harmonic transition-state theory on r2SCAN+rVV10//rev-vdW-DF2 run on CH3CH2OH* → CH3CHOH* + H* on Ru(0001) precovered with 2.9 PF3/nm², slab cell with a surface area of 1.02 nm² (remark: the same calculation in rev-vdW-DF2 missed its lab check on clean surfaces' barriers; any barrier to entering the layer is left out) finished: log10(reaction probability per collision from the gas) at 300 °C, site blocking by the layer ignored = -0.1
harmonic transition-state theory on RPBE//rev-vdW-DF2 run on H2O* → OH* + H* on Mo(110) precovered with 1.8 CH2CHCHCH2/nm², slab cell with a surface area of 1.12 nm² (remark: the layer has a lower arrangement that the search missed; any barrier to entering the layer is left out) finished: log10(reaction probability per collision from the gas) at 300 °C, site blocking by the layer ignored = -5.0
harmonic transition-state theory on RPBE//rev-vdW-DF2 run on the reaction MoH2Cp2* → MoH2(cyclo[CCHCHCHCH])(Cp)* + H* on Si-terminated tetragonal MoSi2(112) precovered with 3.6 N(CH3)2 per nm², 1.65 nm² cell (remark: may be too fast, as any rise to the separated fragments isn't counted) finished: log10(reaction probability per collision from the gas) at 300 °C, site blocking by the layer ignored = -41.4
harmonic transition-state theory on optB88-vdW//rev-vdW-DF2 run on reaction HI* → H* + I* on Ir(111) precovered with 1.9 (MeCp) per nm², slab cell with a surface area of 1.61 nm² (remark: the same calculation in rev-vdW-DF2 missed its lab check on clean surfaces' barriers; any barrier to entering the layer is left out; the saddle is mainly another motion than the bond's breaking) finished: log10(reaction probability per collision from the gas) at 300 °C, site blocking by the layer ignored = -0.1